Calculated properties

[PBE+D4] ordered Cd₀.₅Mg₀.₅S₀.₅Se₀.₅ [P3m1], ε = +1.5% along [11̄00], all other strain components zero: directionally averaged hole effective mass (harmonic mean) = 0.410 m_0
[GLLB-SC] vacancy-ordered double perovskite rubidium hexachlorotellurate: directionally averaged hole effective mass (harmonic mean) = 2.653 m_0
[r²SCAN] lead titanate [Pm3̄m], under an applied pressure of 5 GPa: directionally averaged hole effective mass (harmonic mean) = 0.434 m_0
[GGA-PBEsol] CaHf₂O₆Pb [Amm2]: directionally averaged hole effective mass (harmonic mean) = 0.610 m_0
[GGA-PBE] ordered Li₄Si₀.₅Ge₀.₅O₄ [Amm2], uniaxial strain ε = -0.8% along [010] (remark: doubtful): directionally averaged hole effective mass (harmonic mean) = 2.977 m_0
[GGA-PBE] O₆PbSnSrZr [Pm], at the lattice parameters of SrPbZrTiO₆ (remark: doubtful): directionally averaged hole effective mass (harmonic mean) = 1.652 m_0
[GGA-PBEsol] AlAs₂B [I2₁2₁2₁], uniaxial strain ε = -2% along [001]: directionally averaged hole effective mass (harmonic mean) = 0.255 m_0, strain energy E_s = 2.192 meV atom⁻¹, tension-positive uniaxial stress = -1.914 GPa
[GLLB-SC] ordered W₀.₅Mo₀.₅Se₁.₅Te₀.₅ [P3m1], uniaxial strain ε = -0.75% along [112̄0]: directionally averaged hole effective mass (harmonic mean) = 1.258 m_0